First-principles data

RbAsSe2 (P21/c) was studied in r2SCAN, where its density equals 4.05 g/cm³, its energy above competing phases equals 6 meV/atom and its cohesive energy equals 2.89 eV/atom.
Within r2SCAN, Sr₄GeO₆ (R3̄c, #167) is found to have a density of 5.39 g/cm³, an energy above competing phases of 91 meV/atom and a cohesive energy of 5.29 eV/atom.